First-principles data

At the r2SCAN level, carbon on the oxygen site near the interface of a-HfO2 on a-In2O3 (6.4 Å into the amorphous In2O3 from interface 1) (remark: one site in one model; shallow levels aren't counted; includes a wider rearrangement of the stack; a lower state of another sort isn't counted) shows a q for E_VBM ≤ EF ≤ E_CBM in a-In2O3 of 6 e.